Task: estimate the DFT (r2SCAN) result for FeBe16Sn7Ge8As32 (P-4, no. 81).
Answer: density 5.00 g/cm³, energy above competing phases 30 meV/atom, cohesive energy 3.51 eV/atom and states at Fermi level 0.09 per eV per atom

Q: What does DFT (r2SCAN) give for the (10-10) facet of ScBe5 (P6/mmm, no. 191)?
A: The surface energy is 2.3 J/m2.

Task: estimate the DFT (r2SCAN) result for AuGeTe (Pca21, no. 29).
Answer: volume 24 Å³/atom

Task: estimate the DFT (r2SCAN) result for Pt in dilute solid solution in α-V2C.
Answer: heat of solution of Pt 0.96 eV, heat of solution of Pt at saturation 2.05 eV and change of volume by one atom of Pt 1.7 Å³

Task: estimate the DFT (r2SCAN) result for the (110) facet of ordered Ga0.25Al0.75P (P-43m, no. 215).
Answer: surface energy 1.0 J/m2

Task: estimate the DFT (r2SCAN) result for the point defect V_N (q = 0) in Mo3PdPtN (P213, no. 198) (N-rich conditions).
Answer: formation energy 2.8 eV

Q: What does hybrid DFT (HSE06) give for InPO4·H2O (P-1, no. 2)?
A: The magnetic moment is 0.0 μB/atom.

Q: What does r2SCAN+rVV10 give for Ni2VTe3 (P63/mmc, no. 194)?
A: The calculated band gap is 0.0 eV.

Task: estimate the DFT (r2SCAN) result for the point defect Cu_i in Ba4(CN2)N2 (Pnma, no. 62) (remark: may include the filling of a band).
Answer: binding energy of one added Cu atom -1.51 eV

Q: What does r2SCAN+rVV10 give for the (111) facet of Cs2Ba2(CO3)3 (I213, no. 199)?
A: The surface energy is 0.6 J/m2.

Task: estimate the an optimally tuned hybrid with spin-orbit coupling result for Cd2Ga2O5 (R3m).
Answer: calculated band gap 1.9 eV

Task: estimate the r2SCAN+rVV10 result for Sb2SiTe4 (R3m, no. 160).
Answer: formation energy 0.0 eV/atom